Calculated properties

* BaBiO3 in P-1: DFT (PBEsol) density of states within about 0.4 eV of the Fermi level 0.067 states/eV per atom
* MgSe2Sr in R-3m: DFT-LDA (remark: doubtful: it includes the strain energy of another functional's geometry) energy of formation -1.65 eV per atom
* Fe3GaSi2 in P6/mmm, Co_Fe defect, 16.7% Co-doped: DFT (PBEsol) density of states within about 0.4 eV of the Fermi level 0.667 states/eV per atom, spin polarisation near the Fermi level -54.12 %, net spin moment of the cell 6.945 μB, largest spin moment on one atom 1.464 μB
* CdHg2Se2Te in Cmc2_1, (110) facet, d_slab = 6.6 Å: r2SCAN meta-GGA electron affinity 4.12 eV
* La2Pd6Zn in P-3m1, (10-11) facet, d_slab = 7.6 Å: HSE06 hybrid DFT work function 2.77 eV
* B6Ce4Fe3 in R-3m, Va_Fe⁰ defect (6-fold site), 52-atom host supercell: DFT (PBEsol) mean outward shift of the defect site's first shell of neighbours -0.054 Å, largest shift of a host atom 0.104 Å
* GaHgITe, Ga_Te⁰ defect in a sheet, 36-atom host supercell: BLYP net spin moment of the cell 1 μB, largest spin moment on one atom 0.216 μB
* LaScSe4Tl2 in P2/m, Va_Sc⁰ defect, relative to the pure elements, supercell of 32 atoms: OFR2 (remark: doubtful: it includes the strain energy of another functional's geometry) defect formation energy 6.48 eV